Computed values

La5Si4 [P41212] was studied in r2SCAN, where its number of electrons in occupied 5d states per La atom equals 2.1, its mean energy of the filled lanthanum 5d states measured from the Fermi level equals -1.83 eV, its number of electrons in occupied 4f states per La atom equals 0.1, its mean energy of the filled lanthanum 4f states measured from the Fermi level equals -1.39 eV, its number of electrons in occupied 3p states per Si atom equals 2.9 and its mean energy of the filled silicon 3p states measured from the Fermi level equals -2.06 eV.
Within r2SCAN, ZrTi₅Zn₆ [Immm] is found to have a net magnetization of 0.0 Bohr magnetons per atom.
Within r2SCAN, Ca₂Pt₆Ge [C2/m] is found to have a 3d-projected local density of states at the Fermi level per eV per calcium atom of 0.11, a 5d-projected local density of states at the Fermi level per eV per platinum atom of 0.30, a 4s-projected local density of states at the Fermi level per eV per germanium atom of 0.037 and a 4p-projected local density of states at the Fermi level per eV per germanium atom of 0.25.
SrIn2UBr8 [P-1] was studied in r²SCAN+U, where its net magnetization equals 0.2 Bohr magnetons per atom.
CaAgHgCl₅ [C2/c] was studied in r²SCAN+rVV10, where its mean Ag Bader volume equals 23.3 Å^3, its mean Ca Bader volume equals 12.9 Å^3, its mean Hg Bader volume equals 25.0 Å^3 and its mean Cl Bader volume equals 32.8 Å^3.
LiScUSe₄ [Imma] was studied in r²SCAN+rVV10, where its NN Li–Se separation equals 2.59 Å, its NN Sc–Se separation equals 2.72 Å and its NN U–Se separation equals 2.82 Å.
Within r2SCAN, Sc₄Zn₃In [R3̄m] is found to have a shear elastic modulus of 44.6 GPa, an E of 113 GPa, a lateral contraction ratio ν of 0.26, a mass per unit volume of 5.23 g cm⁻³, a B of 79.5 GPa and a Ranganathan–Ostoja-Starzewski anisotropy index of 1.9.
lithium nitride hydride (Li₄NH) [I4₁/a] was studied in r2SCAN, where its electron band mass equals 0.53 m₀.
Within r2SCAN, FeIr₃Zn₂ [Cmmm] is found to have a bulk modulus of 240 GPa.
Within r2SCAN, Sc₄RhPdGa₂ [R3̄m] is found to have an average imaginary part of the interband relative permittivity (800–2500 nm) of 16.
Within r2SCAN, Ba₃Ga₄ [Immm] is found to have a B of 26.1 GPa.
Within r2SCAN, YbReO₃ [Pnma] is found to have an E_above_hull of 207 meV/atom, a cohesive energy per atom of 5.93 eV atom⁻¹, a mass per unit volume of 11.58 g cm⁻³ and a heat of formation with spin-orbit effects included of -2.305 eV atom⁻¹.
Within r2SCAN, Y₄Si₇ [C2/m] is found to have an ωp of 3.07 eV, an rms band velocity at the Fermi level of 4.00 ×10⁵ m/s, a figure of merit ρ0λ of 22.8 ×10⁻¹⁶ Ω m², a ħω_p,min of 2.43 eV, a maximum Drude plasma frequency of 3.42 eV and a resistivity × MFP along the best axis of 19.1 ×10⁻¹⁶ Ω m².
Na₃Sr₂SbO₆ [C2/m] was studied in r2SCAN, where its electron effective mass at 4° from [101] equals 0.38 m₀, its b-axis electron effective mass equals 0.42 m₀ and its electron effective mass at 2° from [101̄] equals 0.45 m₀.
Within r2SCAN, TiTa₂NbB₄ [Pmm2] is found to have a formation energy from the elements of -0.9 eV atom⁻¹.
Mg4Pd2Sn5 [P2/m] was studied in r2SCAN, where its width of the hyperbolic region equals 0.00 eV and its average imaginary part of the interband relative permittivity (800–2500 nm) equals 66.